Calculated properties

r²SCAN gives Ga7As3Sb4 (R3) an energy of formation of -0.31 eV/atom. PBEsol gives Pd3Ni3Ag2AuSn6 (R3) an energy of formation of -0.31 eV/atom. TM gives Sr4Hf3O10 (I4/mmm) (remark: doubtful: it includes the strain energy of another functional's geometry) an energy of formation of -3.41 eV/atom. optPBE-vdW gives In2SnSTe2 (P3m1) an energy of formation of -0.36 eV/atom. PBEsol gives AuAs3O6 (P2/m) (remark: doubtful) an energy of formation of -0.73 eV/atom. HSE06 gives Nb5MnIr4 (P4/mmm) an energy of formation of -0.36 eV/atom. rSCAN gives ordered Ta0.75Nb0.25Mo (P4/mmm) (remark: doubtful: it includes the strain energy of another functional's geometry) an energy of formation of -0.17 eV/atom. HSE06 gives Sc3Pd2Zn3Ga (P-6) an energy of formation of -0.72 eV/atom. LAK predicts that CuTa4W5 (P4/mmm) (remark: doubtful: it includes the strain energy of another functional's geometry) has an energy of formation of 0.10 eV/atom. HSE06 predicts that ordered ScSi0.25Ge0.75 (Cm) has an energy of formation of -0.90 eV/atom. PET-OMat-S (machine-learned potential) gives WMo2Pt2 (I4mm) an energy of formation of -0.10 eV/atom. rMS-RPBEl gives ordered GeTe0.75Se0.25 (Pm-3m) an energy of formation of -0.05 eV/atom. r²SCAN+rVV10 predicts that YMnNi4 (F-43m) (remark: doubtful: it includes the strain energy of another functional's geometry) has an energy of formation of -0.33 eV/atom. r²SCAN gives KBiSn2O6 (R3) an energy of formation of -1.73 eV/atom. LDA gives Rb2Li2ZrS4 (C222) (remark: doubtful: it includes the strain energy of another functional's geometry) an energy of formation of -1.48 eV/atom. HSE06+D3(BJ) predicts that NbWS2Se2 (P-3m1) has an energy of formation of -0.95 eV/atom. PBEsol gives Ta2Pt (I4/mcm) an energy of formation of -0.42 eV/atom. HSE06 gives Co3Ni2 (P4/mmm) an energy of formation of -0.11 eV/atom. HSE06 predicts that TiMoMgC (P63mc) has an energy of formation of -0.33 eV/atom. TPSS gives PbSiCSn (Pmm2) (remark: doubtful: it includes the strain energy of another functional's geometry) an energy of formation of 0.62 eV/atom. PET-MAD-S 1.6 (machine-learned potential) gives Zr2Ti2Si3GeTe4 (Cc) (remark: doubtful: it relaxed to a cell whose proportions differ from the given one's by over 8%) an energy of formation of -0.78 eV/atom. r²SCAN predicts that Zr2OF5 (I4/mmm) has an energy of formation of -3.77 eV/atom. PET-MAD-S 1.6 (machine-learned potential) gives SnHg2STe2 (P3m1) an energy of formation of -0.20 eV/atom. SG4 predicts that CdInAsTe (R3m) has an energy of formation of -0.20 eV/atom. BEEF-vdW predicts that Ti3Ru5 (Cmmm) (remark: doubtful: it includes the strain energy of another functional's geometry) has an energy of formation of -0.41 eV/atom. PBEsol predicts that Cu5NiSn2 (R3m) has an energy of formation of -0.01 eV/atom. HSE06 predicts that W2AlInS8 (C2/m) (C2/m site ordering, fraction of unlike pairs = 0%) has an energy of formation of -0.54 eV/atom. PET-OMat-S (machine-learned potential) predicts that Lu6PtIn2 (P-62m) has an energy of formation of -0.55 eV/atom. r²SCAN+D3(BJ) predicts that CaAgTeCl (R-3m) has an energy of formation of -1.53 eV/atom. SevenNet-l3i5 (machine-learned potential) gives Nb2Ag (P4/nmm) an energy of formation of 0.09 eV/atom. r²SCAN predicts that PdGe2 (Cmce) has an energy of formation of -0.15 eV/atom. PBEsol predicts that InGa2AuP4 (P-42m) has an energy of formation of -0.13 eV/atom.